Computed values

RPBE run on in-plane Ta diffusion at the Ir(111)/TiN(111) coincidence interface (Ti-terminated TiN), matched at 16:13 surface cells, rotated by 13.9°, TiN strained by 0.8% and 0.8% (remark: the same calculation in r2SCAN missed its lab check; an idealized interface; metastable, as the host can rebuild around the defect) finished: segregation energy, E_seg, with respect to the most stable bulk site in Ir (negative for attraction) = 0.17 eV
r2SCAN run on Au diffusion along the Σ11 (113)[1-10] symmetric tilt grain boundary in fcc Ir (remark: this method missed its lab check) finished: segregation energy, E_seg, with respect to the most stable bulk site in Ir (negative for attraction) = -0.43 eV
RPBE run on F diffusion along the coherent interface of Ir(111) with Ru(0001), matched at 1:1 surface cells, rotated by 0°, Ru strained by 0.5% and 0.5% (remark: the same calculation in r2SCAN missed its lab check; an idealized interface) finished: segregation energy, E_seg, with respect to the most stable bulk site in Ir (negative for attraction) = -0.30 eV